Calculated properties

transition-state theory on rev-vdW-DF2//r2SCAN+rVV10 predicts that the reaction SiPh(OMe)3 → SiPh(OMe)2* + OMe* (SiPh(OMe)3 = trimethoxy(phenyl)silane) on bare TiN(100) surface (1.16 nm² cell, gas at 10 Pa) (remark: this method missed its lab check on sticking probabilities; crowded by its periodic images) has a log10 of the rate constant of the reaction from the adsorbed state in s⁻¹ (250 °C) of 4.8.
HSE06 at r2SCAN's lattice predicts that a pair made of a Li-on-Al substitution and H in an interstitial position in aluminum nitride (AlN) (charge 0, Cs but nearly C3v symmetry) has a bond length H-N (at the defect) of 1.014 Å, a distance H···N (to the nearest acceptor that the defect's H faces) of 2.513 Å and a bond length Li-H (at the defect) of 1.831 Å.
PBE0-D3(BJ)//ωB97X-D3(BJ) predicts that the electron-induced dipolar dissociation of gaseous SnCl(OH)₃ into Cl⁻ and Sn(OH)₃⁺ (remark: not checked against measurements) has a thermochemical threshold energy at 0 K of 8.22 eV.
ωB97M-V//ωB97X-D3(BJ) predicts that gas-phase TiCl(NH₂)₂⁺ production via e⁻ + TiCl(NH₂)₃ → TiCl(NH₂)₂⁺ + NH₂ + 2e⁻ (remark: not checked against measurements) has a thermochemical threshold energy at 0 K of 10.79 eV.
r2SCAN with HSE06 band edges gives a Gd-on-Ti substitution in rutile TiO₂ (with the pure elements as reservoirs) (remark: the guest's 4f shell is frozen; not checked against measurements) a formation energy with Fermi level in mid gap of 1.37 eV and a most stable charge with Fermi level in mid gap of -1 e.
rev-vdW-DF2//r2SCAN+rVV10 predicts that the reaction N(surface) + 3 HF(g) → 3 F(surface) + NH3(g) on β-Si₃N₄(101̄0) after N → 3 F substitution at 4.5 sites/nm² on the clean surface (1.32 nm² cell) (remark: not checked against measurements; a rebuilt layer, which a real surface needn't reach) has a mean reaction energy (from zero up to this coverage) of -5.41 eV and a mean reaction energy (from 3.0 per nm² up to this coverage) of -4.21 eV.
DD-r2SCAN gives Na on Ga's site in beta-Ga2O3 in C2/m (in its lowest form at each charge) (remark: not checked against measurements) a lowest principal value of the elastic dipole (positive if it expands the crystal) (charge 0) of 3.3 eV, a middle principal value of the elastic dipole (positive if it expands the crystal) (charge 0) of 12.8 eV and a highest principal value of the elastic dipole (positive if it expands the crystal) (charge 0) of 16.4 eV.
PBEsol at r2SCAN's lattice gives a pair made of a F-on-O substitution and a Si vacancy in α-quartz SiO₂ in P3₂21, no. 154 (charge -1, C1 symmetry) a bond length F-Si (at the defect) of 1.579 Å and a bond length O-O (at the defect) of 1.469 Å.